Q: What does binary-encounter-Bethe (BEB) theory on Hartree-Fock orbitals with an ωB97M-V threshold give for gaseous Bi(NH2) (name: amidobismuth) (remark: not checked against measurements)?
A: The electron-impact total ionization cross section (TICS) at 8 eV is 0.105 Å², the electron-impact total ionization cross section (TICS) at 10 eV is 0.802 Å², the electron-impact total ionization cross section (TICS) at 12 eV is 1.64 Å², the electron-impact total ionization cross section (TICS) at 15 eV is 2.91 Å², the electron-impact total ionization cross section (TICS) at 20 eV is 4.57 Å² and the electron-impact total ionization cross section (TICS) at 30 eV is 6.56 Å².

Task: estimate the HISS result for an O vacancy in the interfacial region of orthorhombic Hf0.5Zr0.5O2(100) on amorphous SiO2 (1.8 Å into the amorphous SiO2 from interface 1, total charge +1, reaction: Si-H-Si → Si-Si + H on a nearby anion) (remark: one path at one site in one model; not checked against measurements).
Answer: barrier for the forward reaction 1.93 eV, reverse reaction barrier 3.82 eV and energy difference between final and initial states, E_f − E_i -1.89 eV

Task: estimate the HSE06 result for In on Si's site next to interstitial Fe in diamond cubic Si (Fd-3m) (charge 0, spin 3/2, about C2v symmetry, nucleus: Si with 4 Si at 2.34 to 2.41 Å and 1 Fe at 2.78 Å, 2.78 Å from the atom with the most spin, mean of 4 alike).
Answer: local spin population from Voronoi analysis -0.014 electrons, site-projected net spin of s character (PAW sphere) 0.001 electrons, p-orbital spin population in the atom's PAW sphere -0.008 electrons and d-orbital spin population in the atom's PAW sphere 0.002 electrons

Q: What does r2SCAN give for B2 LuMg (Pm-3m) (r2SCAN structure)?
A: The Fermi velocity averaged over the Fermi surface is 5.46 ×10⁵ m/s.

Task: estimate the r2SCAN+rVV10 result for GaCl3 adsorbed on a full inhibitor layer of butanethiol (bound by BuSH → C4H9S* + ½ H2; 5.9 per nm²) on bare (110) face of molybdenum (1.54 nm² cell) (remark: not checked against measurements).
Answer: molecular adsorption energy (negative if bound) -0.44 eV

Task: estimate the PBEsol result for YAl with an amorphous structure (melt-quenched) (remark: even the perfect host changes shape in PBEsol, so it may not keep this structure; a learned potential made the glass).
Answer: ρ 4.00 g/cm^3 and volume change from the Cmcm crystal with as many atoms (uncertain by 0.5 points or more) -2.5 %

Task: estimate the rev-vdW-DF2 result for CCC(CH3)CO/Ru(10-15) (remark: this method missed its lab check).
Answer: formation energy w.r.t. CH4(g) + H2O(g) + H2(g) 4.27 eV

Q: What does transition-state theory on optB88-vdW//r2SCAN+rVV10 give for the reaction [C5H4N]* + Hf(NMe2)4 → NMe2* + [C5H4N]Hf(NMe2)3* (Hf(NMe2)4 = tetrakis(dimethylamido)hafnium) at a full inhibitor layer of pyridine (bound by pyridine → C5H4N* + ½ H2; 4.5 per nm²), less one molecule per cell, on bare TiN(100) slab (1.78 nm² cell, gas at 10 Pa) (remark: not checked against measurements; from a constrained structure, not a true saddle; its electronic state is in doubt; with estimated vibrations)?
A: The log k (base 10, k in s⁻¹) for the surface reaction from the adsorbed state at 250 °C is -23.9.

Q: What does r2SCAN+rVV10 give for HNMe2 adsorbed on Ge(100)-(2×1), with one Cl on each dimer atom (coverage 0.78 per nm², intact)?
A: The slab deformation energy is 1.42 eV, the E(adsorbate in adsorbed geometry) − E(relaxed free adsorbate) is 0.10 eV, the interaction energy of adsorbate and substrate frozen in their adsorbed geometries is -2.08 eV and the nonlocal dispersion contribution to the adsorption energy is -0.39 eV.

Task: estimate the PBE0-D3(BJ)/SMD//B3LYP-D4 result for the aqueous reaction Si(OH)2(CH3)(OSiH3) + H3PO4 → Si(OH)2(CH3)(OP(O)(OH)2) + SiH3(OH) (undissociated molecules at 1 mol/L in pure water, no explicit solvent) (remark: checked against only a few measurements).
Answer: ΔG_rxn at 25 °C 4.6 kJ mol⁻¹

Q: What does ωB97M-V//r2SCAN+rVV10 give for the reaction aniline → NHPh* + H* (by N-H scission, opening one of the surface's Si-O bonds) on methylated amorphous SiO2 (a model of SiOCH), with 2.8 Si-CH3 and 1.4 OH per nm² (1.45 nm² cell) (remark: r2SCAN+rVV10 missed its lab check on barriers; one patch of a glass that a learned potential made; the slab may have a lower form)?
A: The activation energy E_a referenced to the adsorbed state is 1.52 eV and the transition-state level, with the zero of energy at the separated reactants is 0.53 eV.

Task: estimate the r2SCAN result for a Zn atom (bonded to 4 O; 3.57 Å from the defect) at an O vacancy holding one H (charge +1; as H on metal; the missing O was bonded to 1 In and 3 Zn; nearest metals Zn at 1.6 Å, Zn at 2.3 Å, In at 2.3 Å, Zn at 2.9 Å and Zn at 3.6 Å) in amorphous ternary oxide containing indium and zinc in a mole ratio of 1 to 2 (remark: not checked against measurements; a learned potential made the glass; includes a lasting rearrangement of the glass; without the cell's charged background, about 0.2 eV higher per unit of positive charge; with the core hole its sign may differ).
Answer: initial-state contribution to the Zn 1s binding energy shift from the average over Zn atoms in the defect-free film -0.13 eV and change in the atom's initial-state Zn 1s binding energy on introducing the defect 0.02 eV